ordered Mo3As0.75P0.25 in No. 202 | BLYP | DOS within ~0.4 eV of EF 0.663 states/eV per atom
9R-BaRuO3 in R-3m, +1.5% uniaxial strain along [1-100], other dimensions held | r2SCAN | DOS within ~0.4 eV of EF 0.596 states/eV per atom | strain energy 1.497 meV per atom | uniaxial normal stress (compression negative) 2.715 GPa
ScAl2GeNO in No. 166 | LDA | DOS within ~0.4 eV of EF 0.483 states/eV per atom
VCoSi in No. 62, +1.8% shear strain between [100] and [010] | vdW-DF-cx | DOS within ~0.4 eV of EF 0.735 states/eV per atom
ordered Mg0.5Zn0.5LaIn in No. 12 | SCAN+rVV10 | DOS within ~0.4 eV of EF 0.841 states/eV per atom
TiPt4S4Se6 in P3m1, +4.5% shear strain between [1-100] and [0001] | rev-vdW-DF2 | DOS within ~0.4 eV of EF 0.311 states/eV per atom | strain energy 3.007 meV per atom | tangential stress 0.976 GPa
Ru2Ir9Co in No. 123, at 4.5 GPa | LDA | DOS within ~0.4 eV of EF 1.004 states/eV per atom | maximum local spin moment 0.001 μ_B
TaSn2Pt2Se10 in No. 164, -0.8% uniaxial strain along [1-100] | LDA | DOS within ~0.4 eV of EF 0.229 states/eV per atom